Computed values

We ran DFT (PBEsol) on In₃As₂Sb (I4̄m2, No. 119) (remark: doubtful) and found that its Hill shear modulus is 22.53 GPa, its Young's modulus (Voigt–Reuss–Hill average) is 58.86 GPa, its C11 is 83.46 GPa, its C12 is 28.81 GPa, its C13 is 39.93 GPa and its C33 is 71.22 GPa.

When CrSi (P6₃/mmc, No. 194) (ferromagnetic (0001) sheets with alternating magnetization) is calculated with hybrid DFT (HSE06), the magnetization M is 0.00 Bohr magnetons per atom.

We ran DFT (PBEsol) on GaB6P7 (R3m) (remark: without LO-TO splitting) and found that its highest-frequency Γ mode without LO–TO splitting is 793 cm-1.

When Nb2Se5 (I4/mmm) is calculated with SevenNet-0 (machine-learned potential), the formation energy from the elements is -0.38 eV/atom.